Calculated properties

| formula | symmetry | theory | result |
|---|---|---|---|
| C28H28CuN2O8 | P-1 | r2SCAN+rVV10 | computed band gap E_g 1.37 eV |
| Ag2AuSiTe4 | I-42m | r2SCAN+rVV10 | average volume per atom 29.6 A^3/atom |